First-principles data

r2SCAN meta-GGA predicts that silver on the platinum site in hexagonal Pt-Au compound PtAu₃ (P-6m2) (1-in-9 replacement) (remark: doubtful) has a substitutional energy of 0.04 eV.

r2SCAN meta-GGA predicts that Pb3CdSnS5 (R3m) has an atomic volume of 24.9 Å^3/atom.

SevenNet-l3i5 (machine-learned potential) gives platinum on the palladium site (next to 4 Ag and 8 Pd) in tetragonal Pd-Au-Ag compound Pd₆AuAg (P4/mmm) (1-in-24 replacement) a substitutional energy of 0.06 eV.

DFT (PBEsol) gives yttrium on the uranium site in L12 UTl₃ (1-in-8 replacement) a cell parameter a of 4.657 Å, an average nearest-neighbor distance at the 12-coordinate dopant site of 3.301 Å and an atomic volume change ΔΩ/Ω_0 of 0.117 %.

PET-OMAD-S (machine-learned potential) predicts that Mg6Si3Ge (Amm2) has an atomic volume of 19.1 Å^3/atom.

PBEsol+DMFT predicts that tetragonal Rh-Ag compound Rh₃Ag₄ (I4/mmm) has a largest lasting magnetic moment of any d shell in the paramagnetic regime of 0.314 Bohr magnetons, a maximum short-time (τ = 0) d-shell moment of 1.292 Bohr magnetons and a m*/m_band of 1.339.

DFT (PBEsol) predicts that the (100) facet of tetragonal Mg-Hf-Ni compound MgHf₂Ni₂ (P4/mbm) (3.6 Å thick film) has a surface energy per unit area of 2.05 J/m².

DFT (PBEsol) predicts that nickel on the germanium site in chalcopyrite cadmium germanium phosphide (I-42d) (1-in-8 replacement) (remark: doubtful) has a substitutional energy of 1.08 eV.